According to DFT (LDA), a sheet of Sn<sub>2</sub>Te<sub>3</sub> (space group R-3m) (layer count 2) (remark: doubtful) has an energy of cleavage of 0.31 J/m^2.
At the DFT-HSE06 level, the (11-20) facet of Sc<sub>4</sub>InSnC<sub>2</sub> (space group P-6m2) (6.6 Å thin film) (remark: doubtful) shows a density of states within about 0.2 eV of the Fermi energy of 0.184 states/eV per atom.
At the r²SCAN+rVV10 level, the (10-11) facet of FeNi<sub>6</sub> (space group R-3) (4.1 Å thin film) (remark: doubtful) shows a spin polarization around the Fermi energy of -74.23 %.
According to DFT-r2SCAN, a W<sub>Ti</sub> center in TiTa<sub>5</sub> (space group P2<sub>1</sub>/m) (substitution level 1/4) has a cell length a of 5.706 angstrom, a unit-cell parameter b of 4.657 angstrom, a lattice constant c of 8.527 angstrom, a mean dopant–neighbour distance over the 8 closest atoms of 2.803 angstrom and a volume change per atom of -0.342 %.
At the rVV10 level, a sheet of TeSe2 (space group C2) (3 layers) shows an E<sub>vac</sub> − E<sub>VBM</sub> of 5.18 eV.
At the DFT-r2SCAN level, a Pt<sub>Ir</sub> center (9-fold site) in Ir<sub>5</sub>Sn<sub>7</sub> (space group I4mm) (substitution level 1/15) shows a cell length a of 8.594 angstrom, a lattice constant c of 6.503 angstrom, a mean dopant–neighbour distance over the 9 closest atoms of 2.813 angstrom and a volume change per atom of 0.409 %.
According to MN12-SX, rock salt gallium(III) nitride has a calculated largest energy gap near the Fermi level of 2.121 eV and a calculated gap between the highest occupied and lowest unoccupied levels of 2.121 eV. Experiment gives GaN (P63mc) a band gap of 3.39 eV (bulk).
According to DFT-r2SCAN, the (11-20) facet of MgHg<sub>2</sub>ZnTe<sub>4</sub> (space group R3m) (11.3 Å thin film) has a surface formation energy of 0.22 J/m^2.
According to r²SCAN+rVV10+SOC, a Sn<sub>Al</sub> center (next to 4 As) in Ga<sub>5</sub>Al<sub>2</sub>As<sub>6</sub>Sb (space group R3m) (substitution level 1/6) (remark: doubtful: it includes the strain energy of another functional's geometry) has a ΔE<sub>sub</sub> of 1.88 eV.
According to DFT-PBEsol, MgZnGe<sub>2</sub>P<sub>4</sub> (space group I-4) has a bulk modulus B of 76 GPa.
According to SevenNet-0 (machine-learned potential), Fe<sub>6</sub>Co<sub>3</sub>Ni<sub>3</sub>Pt<sub>2</sub> (space group Amm2) (remark: doubtful: it relaxed to a cell whose proportions differ from the given one's by over 8%) has a mean atomic volume of 12.0 Å³ per atom.
At the r²SCAN+SOC level, Sc4Pt2AgZn (space group R-3m) (remark: doubtful: it includes the strain energy of another functional's geometry) shows a formation energy of -0.87 eV/atom.
At the DFT-PBEsol level, a neutral As vacancy in ScPd7As2 (space group I4/mmm) (30-atom cell) shows a density of states within about 0.4 eV of the Fermi energy of 0.347 states/eV per atom.
At the DFT-r2SCAN level, Rh<sub>6</sub>PtGa (space group C2/m) shows a density of states within about 0.4 eV of the Fermi energy of 1.164 states/eV per atom.
At the SOGGA level, a neutral In<sub>Ga</sub> center (site 1 of 3) in InGa<sub>5</sub>P<sub>6</sub> (space group P2) (periodic cell with 24 atoms) shows a calculated largest energy gap near the Fermi level of 1.320 eV and a calculated gap between the highest occupied and lowest unoccupied levels of 1.320 eV.
At the DFT-r2SCAN level, orthorhombic S1 Se1 Te1 Zn3 (space group Imm2, orthorhombic) shows a formation energy of -0.76 eV/atom.
According to DFT-PBEsol, Sc<sub>2</sub>CuGa<sub>2</sub> (space group C2/m) has a mean atomic volume of 17.4 Å³ per atom.
At the DFT-HSE06 level, a neutral Cl vacancy (site 5 of 7) in TlBi2Cl7 (space group P-1) (40-atom cell) shows a calculated largest energy gap near the Fermi level of 2.640 eV, a calculated gap between the highest occupied and lowest unoccupied levels of 1.182 eV, a net spin magnetisation per cell of 1 μ_B and a maximum local spin moment of 0.343 μ_B.
At the DFT-HSE06 level, the (010) facet of Sn<sub>3</sub>Ge<sub>2</sub>Si (space group Cm) (H-capped slab of thickness 8.6 Å) shows a calculated minimum direct band gap of 1.936 eV.
According to DFT-PBEsol, Sr2PdIn2 (space group C2/m) (remark: without LO-TO splitting) has a highest-frequency Γ mode without LO–TO splitting of 152 cm⁻¹.
At the MS-B86bl level, a Mo<sub>W</sub> center in WTi<sub>2</sub>SiC<sub>4</sub> (space group P3m1) (substitution level 1/4) shows a density of states within about 0.4 eV of the Fermi energy of 0.336 states/eV per atom.
According to DFT-HSE06, the (100) facet of sodium iodate (NaIO<sub>3</sub>) (space group Pnma) (6.4 Å thin film) has an E<sub>vac</sub> − E<sub>VBM</sub> of 7.91 eV.
At the MACE-MPA-0 (machine-learned potential) level, Ba<sub>2</sub>HfZr<sub>2</sub>O<sub>8</sub> (space group C2/m) shows a bulk modulus B of 97 GPa.
According to MS1, the (100) facet of K2NiF4-type dibarium stannate (6.2 Å thin film) has an electron affinity of 1.77 eV.
At the DFT-r2SCAN level, a neutral In<sub>i</sub> center in CuIn (space group I4/m) (periodic cell with 24 atoms) shows a density of states within about 0.4 eV of the Fermi energy of 0.344 states/eV per atom.
According to GW (G0W0 from r²SCAN), a Cs<sub>Rb</sub> center (site 1 of 2) in RbSe (space group P31m) (substitution level 1/18) has a calculated largest energy gap near the Fermi level of 2.932 eV and a calculated gap between the highest occupied and lowest unoccupied levels of 2.932 eV.
According to DFT-PBEsol, a neutral Mo<sub>Rh</sub> center (site 2 of 3) in Mo<sub>2</sub>Rh<sub>5</sub>Co (space group Amm2) (periodic cell with 32 atoms) (remark: doubtful: the cells may be in different spin or electronic states, so their differences needn't come from the stated change) has a spin polarization around the Fermi energy of -0.71 %, a net spin magnetisation per cell of 0.123 μ_B and a maximum local spin moment of 0.503 μ_B.
According to DFT-PBEsol, Ta substituting for Y in Y2Pd6P3 (space group P31m) (1 in 6) has a density of states within about 0.4 eV of the Fermi energy of 0.458 states/eV per atom.
At the r²SCAN+D3(BJ)-ATM level, a sheet of MgMoF<sub>6</sub> (space group C2/m) (layer count 2) shows a maximum local spin moment of 1.263 μ_B.
According to DFT-r2SCAN, a Si<sub>Al</sub> center (13-fold site) in Mn<sub>3</sub>Al<sub>10</sub> (space group P6<sub>3</sub>/mmc) (substitution level 1/20) has a density of states within about 0.4 eV of the Fermi energy of 0.387 states/eV per atom, a spin polarization around the Fermi energy of -12.23 %, a net spin magnetisation per cell of 10.93 μ_B and a maximum local spin moment of 2.120 μ_B.
At the DFT-r2SCAN level, Ti2Mo2N3 (space group I4/mmm) shows a cell length a of 4.230 angstrom and a lattice constant c of 8.358 angstrom.
According to DFT-HSE06, a (001) film of Y2Sb (about 8 Å thick, with Sc for the outermost Y) has a density of states within about 0.2 eV of the Fermi energy of 0.805 states/eV per atom.